{"compound": "Tc2Cu2Sr2O7", "space_group": "P1", "method": "r2SCAN+U", "volume [Å³ per atom]": 12}
{"compound": "Pa3N4", "space_group": "I-43d", "method": "r2SCAN", "volume [Å³ per atom]": 14}
{"compound": "Mg3LaN3", "space_group": "P-31m", "method": "r2SCAN", "volume [Å³ per atom]": 15}
{"compound": "Ni4PdPt", "space_group": "P4/mmm", "method": "r2SCAN", "volume [Å³ per atom]": 12}
{"compound": "GeSe2", "space_group": "P-3m1", "method": "r2SCAN+rVV10", "volume [Å³ per atom]": 23}
{"compound": "BeMnF6", "space_group": "Imm2", "method": "r2SCAN+U", "volume [Å³ per atom]": 13}
{"compound": "Co2CaO4", "space_group": "P4_122", "method": "r2SCAN", "volume [Å³ per atom]": 10}
{"compound": "Ca3Ba2O5", "space_group": "I4/mmm", "method": "r2SCAN", "volume [Å³ per atom]": 18}
{"compound": "AlGe3N5", "space_group": "P6_3mc", "method": "r2SCAN", "volume [Å³ per atom]": 11}
{"compound": "Cu2AgSbO4", "space_group": "Amm2", "method": "r2SCAN+rVV10", "volume [Å³ per atom]": 14}
{"compound": "CdCaSe2", "space_group": "R-3m", "method": "r2SCAN", "volume [Å³ per atom]": 25}
{"compound": "Mn7Mg", "space_group": "Im-3m", "method": "r2SCAN", "volume [Å³ per atom]": 16}